Relaxed structures from a DFT study of randomly placed Mg atoms on Ru sites in Ru (P63/mmc); 6.2 per 100 lattice sites

They can include metastable forms, forms that only their symmetry keeps from distorting, and reference structures, such as a clean host or a free molecule. Many lattices were held, and may come from another functional. Learned potentials proposed many of the starting structures, and made any amorphous part.

A periodic cell (12 Mg and 180 Ru atoms), relaxed in PBEsol with the lattice free:
192
Lattice="5.3846 -9.3259 -8.5444 10.7659 -0.0023 8.545 -5.3773 -9.3179 8.5403" pbc="T T T"
Ru 6.718 -8.562 -5.376
Ru 4.033 -8.543 -5.381
Ru 5.398 -10.847 -5.324
Ru 4.008 -10.093 -3.282
Ru 6.759 -10.082 -3.27
Ru 5.388 -7.797 -3.275
Ru 2.697 -7.742 -3.261
Ru 8.043 -7.744 -3.272
Ru 4.003 -5.478 -3.281
Ru 5.413 -12.45 -3.215
Ru 2.681 -12.427 -3.151
Ru 9.426 -10.116 -3.248
Mg 2.685 -15.549 -1.086
Ru 6.761 -13.252 -1.121
Ru 1.321 -13.185 -1.073
Ru 4.032 -13.224 -1.13
Mg 5.371 -10.874 -1.096
Ru 8.054 -10.891 -1.099
Ru 10.778 -10.91 -1.109
Mg 1.328 -8.573 -1.067
Ru 4.056 -8.532 -1.079
Ru 6.716 -8.529 -1.063
Mg 9.441 -8.52 -1.095
Ru 12.152 -8.55 -1.072
Ru 2.737 -6.206 -1.05
Mg 5.384 -6.178 -1.077
Ru 8.084 -6.207 -1.083
Ru 1.362 -3.854 -1.069
Ru 2.707 -10.885 -1.048
Ru 3.979 -3.868 -1.01
Ru 2.666 -12.429 1.04
Ru 12.15 -10.098 1.039
Ru 0.017 -3.107 1.011
Ru 5.375 -3.097 1
Ru 0.016 -17.088 1.058
Ru 2.694 -17.099 1.11
Ru 1.347 -14.755 1.098
Ru 4.047 -14.803 1.104
Ru 6.775 -14.804 1.063
Mg 5.379 -12.455 1.092
Ru 8.087 -12.457 1.064
Ru 10.765 -12.472 1.064
Ru 0.013 -12.434 1.094
Ru 1.36 -10.108 1.128
Ru 4.011 -10.055 1.143
Ru 6.74 -10.073 1.103
Mg 9.441 -10.107 1.096
Ru 14.791 -10.114 1.067
Ru 2.713 -7.76 1.111
Ru 5.379 -7.793 1.128
Ru 13.458 -7.774 1.077
Ru 8.036 -7.73 1.124
Ru 10.799 -7.726 1.114
Ru 9.419 -5.452 1.076
Ru 1.354 -5.434 1.11
Ru 4.03 -5.422 1.14
Ru 6.769 -5.444 1.085
Ru 2.678 -3.105 1.087
Ru 1.34 -0.77 1.067
Ru -0.024 -7.783 1.172
Ru -1.355 -13.21 3.136
Ru 4.052 -17.873 3.228
Ru 0.003 -15.537 3.214
Ru 2.705 -15.536 3.164
Ru 5.395 -15.518 3.194
Ru 8.079 -15.538 3.215
Ru 1.36 -13.199 3.156
Ru 9.436 -13.195 3.194
Ru 12.077 -13.21 3.185
Ru 0.007 -10.874 3.173
Ru 2.7 -10.894 3.219
Ru 13.439 -10.863 3.185
Ru -1.346 -8.551 3.208
Ru 6.744 -8.55 3.237
Ru 12.121 -8.573 3.199
Ru 1.35 -8.539 3.204
Ru 4.046 -8.536 3.243
Ru 9.398 -8.528 3.24
Ru 0.021 -6.234 3.207
Ru 2.697 -6.209 3.233
Ru 5.37 -6.235 3.19
Ru 8.092 -6.225 3.221
Ru 10.764 -6.203 3.221
Ru 13.457 -6.218 3.172
Mg -1.354 -3.876 3.194
Ru 1.384 -3.884 3.202
Ru 3.993 -3.874 3.227
Mg 6.724 -3.877 3.217
Ru 9.461 -3.874 3.19
Ru 2.689 -1.554 3.165
Ru 5.368 -1.528 3.199
Ru 4.034 -13.22 3.264
Ru 6.751 -13.223 3.266
Ru 5.386 -10.861 3.257
Ru 8.057 -10.9 3.265
Ru 10.777 -10.902 3.256
Ru 5.41 -17.075 5.267
Ru 8.076 -17.094 5.338
Ru 1.386 -14.794 5.265
Ru 6.742 -14.77 5.341
Ru 9.425 -14.763 5.329
Ru 12.1 -14.756 5.278
Ru -2.72 -12.427 5.322
Ru 2.723 -12.432 5.327
Ru 5.384 -12.437 5.318
Ru -1.36 -10.075 5.322
Ru 1.369 -10.079 5.327
Ru 9.43 -10.099 5.317
Ru 12.13 -10.117 5.281
Ru -2.681 -7.8 5.28
Ru 2.685 -7.775 5.324
Ru 5.39 -7.762 5.332
Ru 10.754 -7.78 5.251
Ru -1.321 -5.456 5.335
Ru 1.346 -5.446 5.321
Ru 9.398 -5.419 5.274
Ru 12.133 -5.443 5.293
Ru 2.694 -3.093 5.347
Ru 6.722 -0.768 5.339
Ru 4.045 -14.779 5.364
Mg 0.004 -12.45 5.354
Ru 8.081 -12.433 5.361
Ru 10.771 -12.439 5.356
Ru 4.037 -10.096 5.368
Ru 6.747 -10.09 5.356
Ru -0.003 -7.775 5.363
Ru 8.077 -7.757 5.357
Ru 6.735 -5.454 5.403
Ru 4.053 -5.434 5.351
Ru 5.372 -3.107 5.371
Ru 8.087 -3.104 5.396
Ru 10.772 -3.133 5.358
Ru 2.678 -10.893 7.407
Ru 5.404 -10.884 7.425
Ru 4.046 -8.524 7.433
Ru 6.726 -3.882 7.446
Ru 9.415 -17.862 7.458
Ru 5.399 -15.484 7.467
Ru 8.087 -15.544 7.461
Ru 10.731 -15.544 7.482
Ru 1.394 -13.177 7.538
Ru 4.049 -13.193 7.484
Ru 6.733 -13.218 7.467
Ru 9.437 -13.202 7.459
Ru -2.678 -10.897 7.451
Ru 8.091 -10.871 7.475
Ru 10.761 -10.921 7.484
Ru -0.002 -10.846 7.517
Ru -4.05 -8.571 7.46
Ru -1.32 -8.57 7.49
Ru 1.364 -8.559 7.469
Ru 9.367 -8.575 7.468
Ru 6.73 -8.547 7.481
Ru 0.044 -6.225 7.475
Ru 2.68 -6.21 7.46
Ru 5.398 -6.223 7.481
Ru 8.037 -6.222 7.507
Mg 10.75 -6.203 7.466
Ru 4.031 -3.878 7.491
Ru 9.404 -3.852 7.499
Ru 8.073 -1.549 7.463
Ru 10.781 -1.53 7.478
Ru 6.727 -14.757 9.616
Ru 9.425 -14.764 9.593
Ru 2.711 -12.452 9.595
Ru 5.419 -12.457 9.604
Ru 8.071 -12.425 9.608
Ru -1.333 -10.094 9.619
Ru 1.313 -10.097 9.641
Mg 4.05 -10.097 9.595
Ru 6.773 -10.1 9.628
Ru 9.413 -10.105 9.587
Ru 0.006 -7.759 9.603
Ru 8.089 -7.776 9.61
Ru 2.676 -7.732 9.606
Ru 5.409 -7.744 9.628
Ru 4.037 -5.447 9.598
Ru 6.72 -5.433 9.625
Ru 9.398 -5.439 9.607
Ru 8.051 -3.089 9.566
Ru 6.727 -13.197 11.74
Ru 1.366 -8.544 11.729
Ru 6.73 -8.544 11.726
Ru 5.381 -6.22 11.747
Ru 5.401 -10.886 11.804
Ru 8.096 -10.883 11.756
Ru 2.699 -10.843 11.779
Ru 4.041 -8.541 11.802
Ru 8.056 -6.242 11.772
Ru 4.043 -10.097 13.869
Ru 6.744 -10.094 13.881
Ru 5.401 -7.755 13.9

A periodic cell (12 Mg and 180 Ru atoms), relaxed in PBEsol with the lattice free:
192
Lattice="-8.0752 9.3251 -4.2696 -2.692 4.659 12.8014 10.7734 9.3293 -0.0029" pbc="T T T"
Ru -6.723 8.569 -3.27
Ru 2.68 15.544 -3.259
Ru -5.377 10.888 -3.202
Ru -2.695 10.891 -3.224
Ru -4.041 13.212 -3.203
Ru -1.338 13.219 -3.228
Ru 0.006 15.547 -3.21
Ru 1.346 17.863 -3.243
Mg -4.017 5.438 -1.112
Ru -1.278 5.442 -1.072
Ru 1.353 5.456 -1.064
Ru -0.019 7.737 -1.08
Ru 2.693 7.698 -1.068
Ru -5.372 7.805 -1.145
Ru -2.687 7.805 -1.058
Ru -6.704 10.117 -1.078
Ru -4.025 10.112 -1.086
Ru -1.388 10.086 -1.092
Mg 1.306 10.123 -1.054
Mg 4.055 10.123 -1.059
Ru -5.385 12.424 -1.093
Ru -2.682 12.43 -1.052
Ru -0.025 12.479 -1.092
Ru 1.333 14.728 -1.072
Ru -1.34 14.765 -1.083
Ru 3.999 14.764 -1.098
Ru -0.031 17.095 -1.089
Mg 2.69 17.106 -1.063
Ru 6.764 10.09 -1.024
Ru 5.407 12.449 -0.985
Ru 8.118 12.414 -1.049
Ru 2.671 12.487 -1.034
Ru -1.331 8.553 1.043
Ru -8.063 10.849 0.998
Ru -2.707 10.86 1.006
Ru -6.712 13.222 1.012
Ru -4.048 13.225 1.006
Ru -1.346 13.231 1.009
Ru 1.34 13.2 1.041
Ru 0.024 15.552 1.044
Ru 0.014 1.553 1.082
Ru -1.337 3.89 1.069
Ru 1.354 3.882 1.062
Ru -2.644 6.19 1.058
Ru 0.003 6.216 1.091
Ru 2.697 6.208 1.061
Ru 5.383 6.213 1.089
Ru 1.381 8.531 1.108
Ru 4.03 8.534 1.128
Ru 6.722 8.538 1.052
Ru -6.755 8.612 1.114
Ru -4.024 8.561 1.054
Ru -5.388 10.89 1.074
Ru -0.028 10.887 1.139
Ru 5.406 10.85 1.125
Ru 8.088 10.879 1.054
Ru 4.026 13.178 1.072
Ru 6.79 13.202 1.072
Ru -2.69 15.534 1.069
Ru 2.65 15.546 1.11
Mg 5.343 15.581 1.061
Ru -1.345 17.878 1.052
Ru 1.34 17.886 1.131
Ru 2.694 10.886 1.159
Ru -1.35 10.037 3.149
Ru 5.38 12.391 3.136
Ru 0.029 12.452 3.146
Ru 0.007 3.108 3.209
Mg -4.044 5.431 3.247
Ru -1.306 5.433 3.195
Ru 1.346 5.444 3.188
Ru 4.038 5.45 3.193
Ru -2.683 7.795 3.185
Ru -0.011 7.78 3.209
Ru 2.696 7.76 3.219
Ru 5.402 7.767 3.21
Ru -6.706 10.075 3.231
Ru -4.057 10.079 3.189
Ru 1.338 10.094 3.164
Ru 4.056 10.115 3.209
Ru 6.752 10.091 3.22
Ru 9.411 10.129 3.175
Mg -8.075 12.436 3.175
Ru -5.381 12.434 3.19
Mg -2.681 12.429 3.204
Ru 2.672 12.431 3.173
Ru 8.109 12.382 3.192
Ru -4.05 14.805 3.187
Ru -1.332 14.805 3.18
Ru 1.349 14.758 3.21
Ru 3.962 14.766 3.21
Ru -2.691 17.097 3.196
Ru -0.004 17.098 3.197
Ru 2.704 17.107 3.182
Ru 1.325 19.409 3.217
Ru -5.403 7.834 3.258
Ru -1.377 3.896 5.264
Ru 2.69 6.225 5.317
Ru -4.023 8.538 5.34
Ru -1.356 8.515 5.337
Ru 1.37 8.524 5.332
Ru 4.037 8.547 5.324
Ru -5.368 10.899 5.314
Mg -0.024 10.874 5.327
Ru 2.707 10.864 5.348
Ru 8.095 10.884 5.34
Mg 4.077 13.202 5.341
Ru -5.381 15.548 5.332
Ru -2.681 15.523 5.327
Ru -0.005 15.543 5.311
Ru 2.662 15.554 5.321
Ru -4.041 17.88 5.327
Ru -1.354 17.875 5.323
Ru 4.038 17.896 5.333
Ru 0 20.221 5.311
Ru -2.661 6.23 5.381
Ru 0.009 6.204 5.355
Ru 5.399 10.835 5.351
Ru -8.083 10.878 5.361
Ru -2.738 10.864 5.395
Ru -9.436 13.225 5.368
Ru -6.71 13.218 5.384
Ru -4.035 13.221 5.38
Ru 1.337 13.228 5.351
Ru 6.789 13.179 5.381
Ru -1.338 13.268 5.395
Ru 5.395 15.6 5.387
Ru 1.354 17.868 5.35
Ru -5.39 7.794 7.419
Ru -8.073 12.441 7.423
Ru -2.683 12.432 7.446
Ru 6.753 14.75 7.389
Ru -2.698 17.101 7.433
Ru -0.013 17.101 7.405
Ru 2.715 17.088 7.389
Ru 1.341 19.432 7.406
Ru -1.35 5.469 7.487
Ru 1.37 5.479 7.475
Ru -2.688 7.75 7.506
Ru 2.698 7.748 7.491
Ru 0.002 7.779 7.461
Ru -6.73 10.108 7.49
Ru -4.04 10.099 7.455
Ru -1.354 10.088 7.526
Ru 1.362 10.088 7.526
Ru 4.04 10.109 7.458
Ru 6.737 10.1 7.486
Ru -5.371 12.439 7.467
Ru 0.005 12.425 7.508
Ru 2.68 12.411 7.513
Ru 5.416 12.429 7.532
Ru 8.05 12.428 7.497
Ru -6.728 14.779 7.467
Ru -4.05 14.772 7.453
Ru -1.353 14.771 7.475
Ru 1.359 14.771 7.477
Ru 4.02 14.763 7.469
Ru -5.382 17.097 7.481
Ru -1.338 19.416 7.464
Ru 0.01 21.752 7.497
Ru -8.063 10.924 9.538
Ru -5.359 10.897 9.526
Ru -2.718 15.546 9.542
Ru -0.01 15.523 9.51
Ru -2.65 6.216 9.622
Ru -0.009 6.206 9.595
Ru -1.346 8.542 9.613
Ru 1.355 8.533 9.615
Ru -4.027 8.585 9.604
Ru -2.701 10.873 9.597
Ru 0.004 10.87 9.576
Ru 2.703 10.872 9.616
Ru 5.389 10.866 9.624
Ru -6.722 13.201 9.587
Ru -4.027 13.217 9.592
Ru -1.328 13.218 9.569
Ru 1.332 13.209 9.575
Ru 4.02 13.188 9.58
Ru 6.75 13.18 9.624
Ru 2.727 15.525 9.567
Mg 5.429 15.527 9.574
Ru -1.39 17.863 9.579
Mg 1.367 17.861 9.578
Ru 4.073 17.867 9.562
Ru -1.335 5.457 11.742
Ru 0.005 7.763 11.713
Ru 1.344 10.11 11.724
Ru 4.031 10.11 11.719
Ru 2.71 12.394 11.732
Ru 5.381 12.432 11.716
Ru -2.692 7.76 11.751
Ru 6.731 14.764 11.775

A periodic cell (12 Mg and 180 Ru atoms), relaxed in PBEsol with the lattice free:
192
Lattice="1.3454 -2.3283 12.8029 -12.1262 -7.0016 -0.0011 6.7268 -11.6525 -4.2697" pbc="T T T"
Ru 1.303 -14.804 -3.255
Ru -5.392 -17.112 -3.212
Ru -2.702 -17.103 -3.223
Ru -4.05 -14.768 -3.19
Ru -1.362 -14.773 -3.231
Ru -0.055 -12.429 -3.175
Mg 2.669 -12.442 -3.21
Ru 5.422 -12.433 -3.207
Ru 4.056 -10.084 -3.195
Ru -2.683 -15.555 -1.156
Ru -4.055 -17.877 -1.059
Ru -5.409 -15.554 -1.13
Ru -0.049 -15.537 -1.079
Ru -6.718 -13.234 -1.105
Ru -4.065 -13.206 -1.148
Ru -1.383 -13.23 -1.115
Ru -8.086 -10.869 -1.132
Ru -5.403 -10.889 -1.071
Ru -2.704 -10.885 -1.065
Ru 0.01 -10.885 -1.117
Ru 5.386 -10.888 -1.096
Ru -6.734 -8.542 -1.061
Ru -4.054 -8.549 -1.102
Ru -1.354 -8.536 -1.081
Ru 1.342 -8.548 -1.076
Ru 4.04 -8.528 -1.063
Ru -2.705 -6.231 -1.083
Ru 0.002 -6.224 -1.086
Ru 2.682 -6.24 -1.098
Ru 1.365 -3.889 -1.075
Ru 1.301 -13.201 -1.045
Ru 4.058 -13.149 -1.049
Ru 2.691 -10.88 -1.025
Ru -2.697 -17.104 1.027
Mg -4.052 -14.783 1.026
Ru -2.739 -12.443 1.006
Ru 2.722 -12.434 1.048
Ru 5.378 -12.439 1.041
Ru -9.457 -10.077 1.049
Ru -4.062 -10.098 1.005
Ru -1.37 -10.065 0.977
Ru -2.702 -7.809 1.05
Ru -4.042 -5.442 1.016
Ru -1.357 -5.439 0.999
Ru 1.299 -5.418 1.049
Ru -2.674 -3.115 0.965
Ru 0.025 -3.094 0.999
Ru -5.42 -17.109 1.077
Ru -6.762 -14.783 1.052
Ru -1.349 -14.795 1.069
Ru 1.32 -14.797 1.106
Mg -8.104 -12.428 1.067
Ru -5.373 -12.412 1.064
Mg -0.021 -12.418 1.096
Ru -6.716 -10.082 1.063
Ru 1.353 -10.077 1.051
Ru 4.026 -10.096 1.07
Ru -10.782 -7.787 1.068
Ru -8.083 -7.79 1.056
Ru -5.406 -7.782 1.067
Ru 0.003 -7.783 1.052
Ru 2.682 -7.821 1.063
Ru -6.735 -5.429 1.067
Ru 5.384 -10.89 3.137
Ru 1.355 -8.553 3.142
Ru -2.702 -6.303 3.149
Ru 0.03 -6.247 3.096
Ru -4.071 -17.884 3.152
Mg -1.339 -17.878 3.187
Ru 2.684 -15.556 3.182
Ru -5.403 -15.518 3.193
Ru -2.711 -15.525 3.248
Ru 0.002 -15.487 3.213
Ru -6.731 -13.216 3.249
Ru -4.055 -13.238 3.234
Ru 4.033 -13.185 3.225
Ru 6.73 -13.18 3.238
Ru -5.435 -10.882 3.192
Mg -2.692 -10.879 3.191
Ru 2.664 -10.877 3.185
Ru -8.093 -10.847 3.237
Ru -9.441 -8.555 3.193
Ru -6.721 -8.552 3.2
Ru -4.064 -8.514 3.183
Ru -1.359 -8.508 3.153
Ru 4.035 -8.541 3.197
Ru -8.088 -6.223 3.21
Ru -5.403 -6.248 3.172
Ru 2.667 -6.225 3.247
Mg -4.044 -3.874 3.198
Ru 1.397 -3.89 3.201
Mg -1.301 -3.849 3.19
Ru 0.038 -1.5 3.214
Ru -1.343 -13.259 3.26
Ru 1.341 -13.224 3.273
Ru 0.052 -10.862 3.277
Ru -4.03 -19.461 5.347
Mg -5.408 -17.107 5.334
Ru -6.78 -14.768 5.305
Ru -1.362 -14.779 5.34
Ru 1.337 -14.769 5.346
Ru -4.041 -14.732 5.339
Ru 5.37 -12.463 5.321
Ru -8.103 -12.437 5.275
Ru -5.371 -12.425 5.284
Ru -0.014 -12.435 5.323
Ru 2.686 -12.419 5.338
Ru -9.445 -10.11 5.347
Ru 3.989 -10.105 5.315
Ru -8.097 -7.785 5.275
Ru -2.767 -7.832 5.336
Ru -6.703 -5.438 5.255
Ru 1.371 -5.405 5.33
Ru -2.687 -17.094 5.379
Ru -0.01 -17.081 5.373
Ru 4.024 -14.748 5.36
Ru -2.704 -12.438 5.402
Ru -6.736 -10.111 5.351
Ru -4.071 -10.08 5.389
Ru -1.353 -10.117 5.383
Ru 1.37 -10.127 5.35
Ru -10.778 -7.78 5.35
Ru -5.392 -7.769 5.352
Mg 0.021 -7.779 5.351
Ru 2.73 -7.77 5.35
Ru -4.096 -5.445 5.378
Mg -1.367 -5.434 5.36
Ru 0.031 -3.054 5.403
Ru -2.708 -3.04 5.452
Ru -1.351 -17.88 7.444
Ru 2.664 -15.544 7.401
Ru 4.033 -13.202 7.437
Ru -4.049 -17.87 7.518
Ru -5.366 -15.558 7.515
Ru -2.714 -15.541 7.457
Ru -0.001 -15.533 7.473
Mg -6.749 -13.208 7.47
Ru -4.01 -13.213 7.491
Ru -1.36 -13.21 7.48
Ru 1.343 -13.213 7.469
Ru 6.724 -13.206 7.475
Ru -2.7 -10.878 7.452
Ru -0.007 -10.872 7.454
Ru 2.695 -10.875 7.455
Ru 5.364 -10.873 7.527
Ru -8.102 -10.843 7.469
Ru -5.396 -10.839 7.478
Ru -9.453 -8.59 7.475
Ru -6.724 -8.576 7.481
Ru -4.057 -8.55 7.489
Ru 1.354 -8.555 7.532
Ru 4.017 -8.585 7.466
Ru -1.367 -8.535 7.526
Ru -5.354 -6.222 7.488
Ru -2.712 -6.231 7.537
Ru 2.642 -6.223 7.469
Ru -1.34 -3.87 7.531
Ru 1.364 -3.891 7.459
Ru 0.037 -6.199 7.584
Ru -5.413 -17.109 9.579
Ru -4.059 -14.754 9.59
Ru -1.353 -14.762 9.576
Ru -8.106 -12.421 9.639
Ru -5.385 -12.414 9.629
Ru -2.699 -12.433 9.615
Ru -0.013 -12.423 9.566
Ru 2.662 -12.408 9.592
Ru -9.438 -10.09 9.614
Ru -6.737 -10.113 9.606
Ru -4.048 -10.102 9.605
Ru -1.358 -10.113 9.604
Ru 1.349 -10.122 9.617
Ru 4.019 -10.112 9.597
Ru -5.402 -7.772 9.608
Ru -2.707 -7.774 9.625
Ru -0.007 -7.78 9.611
Ru 2.701 -7.757 9.602
Ru -4.05 -5.449 9.605
Ru -1.361 -5.445 9.594
Ru 1.357 -5.435 9.634
Ru 0.018 -3.097 9.614
Ru -6.749 -14.783 9.668
Ru -8.089 -7.789 9.658
Ru -8.081 -10.871 11.737
Ru -4.048 -8.55 11.727
Ru -5.392 -6.223 11.739
Ru -2.703 -6.21 11.74
Ru 0.011 -6.219 11.727
Ru -1.332 -3.875 11.682
Ru 1.355 -3.871 11.718
Ru -9.432 -8.556 11.755
Ru -6.727 -8.561 11.757
